DFT results

According to r2SCAN+rVV10, the Co$_4$Ni$_5$ (1 0 0) surface (I4/mmm) (11.0 Å film) (remark: doubtful: it includes the strain energy of another functional's geometry) has a surface energy of 2.90 J/m².
According to GGA-PBEsol, CoPd$_2$Sc$_4$Zn (R$\bar{3}$m) has a density of states within about 0.4 eV of the Fermi level of 0.677 states/eV per atom.
At the SCAN+rVV10 level, S$_3$Sc$_6$Se$_2$ (C2/m) shows a computed band gap of 0.00 eV.
According to PET-OMat-S (machine-learned potential), BGa$_3$N$_2$P$_2$ (P3m1) has an elastic constant C44 of 60.05 GPa, a Poisson's ratio (Hill average) of 0.241, a Vickers hardness (empirical estimate) of 11.29 GPa, a longitudinal speed of sound in a polycrystal of 6.888 km/s, a transverse speed of sound in a polycrystal of 4.026 km/s and an elastic Debye temperature of 552.3 K.